DFT results

| compound | space group | system | theory | remark | result | experiment |
|---|---|---|---|---|---|---|
| CoMoRe6 | P-6m2 | - | DFT-PBE | - | density of states N(E) averaged over approximately E_F ± 0.2 eV 0.839 states/eV per atom | - |
| tungsten digermanide (WGe2) | I4/mmm | - | DFT-PBE | - | density of states N(E) averaged over approximately E_F ± 0.2 eV 0.269 states/eV per atom; mean Fermi velocity ⟨v_F⟩ 4.648 10⁵ m/s | - |
| GeNb2SiV2 | P4mm | - | DFT-PBE | - | density of states N(E) averaged over approximately E_F ± 0.2 eV 0.515 states/eV per atom | - |
| FeB-type titanium monosilicide | - | - | DFT (LDA) | - | density of states N(E) averaged over approximately E_F ± 0.2 eV 0.295 states/eV per atom | - |
| CoNiAl2 | Pmm2 | +1% uniaxial strain along [001] | SCAN | - | density of states N(E) averaged over approximately E_F ± 0.2 eV 0.523 states/eV per atom; mean Fermi velocity ⟨v_F⟩ 3.609 10⁵ m/s | - |
| PtTl4 | Im-3m | - | DFT-r2SCAN | doubtful | density of states N(E) averaged over approximately E_F ± 0.2 eV 0.635 states/eV per atom | - |
| AuB8Fe | C2/m | on the lattice of FeCuB8 | DFT-PBEsol | - | density of states N(E) averaged over approximately E_F ± 0.2 eV 0.180 states/eV per atom | - |
| Co4ScZr | F-43m | - | DFT-PBE | - | density of states N(E) averaged over approximately E_F ± 0.2 eV 1.055 states/eV per atom | - |
| Al5Rh4Ru | P4/m | - | DFT-PBEsol | - | density of states N(E) averaged over approximately E_F ± 0.2 eV 0.158 states/eV per atom | - |
| 1T-rhodium ditelluride | P-3m1 | - | vdW-DF2 | doubtful: it relaxed to a cell whose proportions differ from the given one's by over 8% | density of states N(E) averaged over approximately E_F ± 0.2 eV 0.692 states/eV per atom; mean Fermi velocity ⟨v_F⟩ 4.570 10⁵ m/s | - |
| CuZn | R-3m | +2.25% biaxial strain in the (0001) plane, other dimensions held | DFT-PBEsol | - | density of states N(E) averaged over approximately E_F ± 0.2 eV 0.281 states/eV per atom; mean in-plane stress (negative in compression) 6.100 GPa | - |
| Ga3P2Sb | P3m1 | - | DFT-PBE | - | density of states N(E) averaged over approximately E_F ± 0.2 eV 0.028 states/eV per atom | - |
| Al3GdLi | I4mm | on the lattice of GdCuAl3 | DFT-PBEsol | - | density of states N(E) averaged over approximately E_F ± 0.2 eV 0.289 states/eV per atom; spin polarisation of the electronic states near the Fermi level -20.69 %; max. atomic spin moment m_s 6.844 μB | - |
| rhombohedral antimony | - | -1% biaxial strain in the (0001) plane | DFT-PBEsol | doubtful | density of states N(E) averaged over approximately E_F ± 0.2 eV 0.097 states/eV per atom | - |
| MoS4Ta | P-6m2 | +1% biaxial strain in the (0001) plane | PBE+D3(BJ) | - | density of states N(E) averaged over approximately E_F ± 0.2 eV 0.393 states/eV per atom; energy difference ΔE with respect to the unstrained lattice 2.704 meV/atom; mean in-plane stress (negative in compression) 2.580 GPa | - |
| CuPtTi2 | P4mm | - | DFT-PBE | - | density of states N(E) averaged over approximately E_F ± 0.2 eV 0.675 states/eV per atom; mean Fermi velocity ⟨v_F⟩ 3.353 10⁵ m/s | - |
| GePtRuSi | P4mm | - | DFT-PBE | - | density of states N(E) averaged over approximately E_F ± 0.2 eV 0.405 states/eV per atom; mean Fermi velocity ⟨v_F⟩ 4.443 10⁵ m/s | - |
| Al3Co2FeNi2 | I4mm | - | DFT-PBEsol | - | density of states N(E) averaged over approximately E_F ± 0.2 eV 0.574 states/eV per atom; spin polarisation of the electronic states near the Fermi level -23.44 %; max. atomic spin moment m_s 2.762 μB | - |
| NbS4Sb | P3m1 | on the lattice of SbVS4 | PBE+D3(BJ) | - | density of states N(E) averaged over approximately E_F ± 0.2 eV 0.593 states/eV per atom | - |
| S2Se2SnW | - | two-dimensional structure | DFT-PBEsol | doubtful | density of states N(E) averaged over approximately E_F ± 0.2 eV 0.339 states/eV per atom | - |
| corundum-type V2O3 | R-3c | -1% uniaxial strain along [1-100] | DFT-PBE | - | density of states N(E) averaged over approximately E_F ± 0.2 eV 0.928 states/eV per atom; max. atomic spin moment m_s 1.061 μB; energy difference ΔE with respect to the unstrained lattice 0.585 meV/atom; tension-positive uniaxial stress -1.820 GPa | unstrained V2O3 (R-3c): ordered moment 1.2 μB (for V) |
| Cd2OSe | R-3m | - | DFT-r2SCAN | - | density of states N(E) averaged over approximately E_F ± 0.2 eV 0.120 states/eV per atom | - |
| PtSnTe4 | P2/m | - | LDA (VWN) | - | density of states N(E) averaged over approximately E_F ± 0.2 eV 0.380 states/eV per atom | - |
| GeSb2S4 | R-3m | -1% biaxial strain in the (0001) plane | rVV10 | - | density of states N(E) averaged over approximately E_F ± 0.2 eV 0.405 states/eV per atom; energy difference ΔE with respect to the unstrained lattice 1.702 meV/atom; mean in-plane stress (negative in compression) -1.186 GPa | - |
| diplatinum silicide (Pt2Si) | I4/mmm | -1% biaxial strain in the (001) plane | DFT-PBEsol | - | density of states N(E) averaged over approximately E_F ± 0.2 eV 0.239 states/eV per atom; mean Fermi velocity ⟨v_F⟩ 11.00 10⁵ m/s; energy difference ΔE with respect to the unstrained lattice 3.307 meV/atom; mean in-plane stress (negative in compression) -3.611 GPa | - |
| NdPd2Si2 | I4/mmm | +0.8% biaxial strain in the (001) plane | DFT-PBEsol | - | density of states N(E) averaged over approximately E_F ± 0.2 eV 1.402 states/eV per atom; spin polarisation of the electronic states near the Fermi level 55.40 %; max. atomic spin moment m_s 2.993 μB; energy difference ΔE with respect to the unstrained lattice 0.727 meV/atom; mean in-plane stress (negative in compression) 1.074 GPa | - |
| InAuO | Cmme | - | PBE+U | doubtful | density of states N(E) averaged over approximately E_F ± 0.2 eV 0.080 states/eV per atom | - |
| AsFeGaMn | P2_1 | - | DFT-PBE | - | density of states N(E) averaged over approximately E_F ± 0.2 eV 0.625 states/eV per atom; spin polarisation of the electronic states near the Fermi level -57.43 %; max. atomic spin moment m_s 1.873 μB | - |
| niobium-tin (Nb3Sn) | Pm-3m | -1% biaxial strain in the (111) plane | DFT-PBE | - | density of states N(E) averaged over approximately E_F ± 0.2 eV 1.017 states/eV per atom; energy difference ΔE with respect to the unstrained lattice 3.797 meV/atom; mean in-plane stress (negative in compression) -2.968 GPa | - |
| titanium monoxide (TiO) | Pm-3m | - | DFT-PBEsol | - | density of states N(E) averaged over approximately E_F ± 0.2 eV 0.834 states/eV per atom; total energy with respect to the C2/m structure 86.28 meV/atom | - |
| MgPbS2 | P-6m2 | - | rev-vdW-DF2 | doubtful | density of states N(E) averaged over approximately E_F ± 0.2 eV 0.150 states/eV per atom | - |
| AgCu5Sn2 | Pm | - | revPBE | - | density of states N(E) averaged over approximately E_F ± 0.2 eV 0.263 states/eV per atom | - |